Simulation summary

| compound | symmetry | system | functional | remark | La 3d ΔBE (initial state, defective minus perfect crystal, 2-atom average at 2.9 Å from the defect center) [eV] | La 3d ΔBE (initial state, defective minus perfect crystal, 2-atom average at 3.3 Å from the defect center) [eV] | initial-state La 3d core-level binding-energy shift relative to the perfect crystal (single atom 4.1 Å from the defect center, lower value of the 2 inequivalent sites at that distance) [eV] | initial-state ΔE_B(La 3d) w.r.t. perfect crystal (one atom at r = 4.1 Å from defect center, higher-valued of 2 site types at this r) [eV] | defect-induced change in the 3d binding energy of one lanthanum atom 4.3 Å from the center of the defect (initial-state model, relative to the perfect crystal) [eV] | La 3d ΔBE (initial state, defective minus perfect crystal, 2-atom average at 5.0 Å from the defect center) [eV] |
|---|---|---|---|---|---|---|---|---|---|---|
| hexagonal La2O3 | P-3m1 | Al on La's site next to F on O's site, charge +1, on the O site with 6 La at 2.73 Å | r2SCAN | such values missed their lab check, which had only other elements | 0.37 | 0.17 | 0.13 | 0.22 | 0.08 | 0.27 |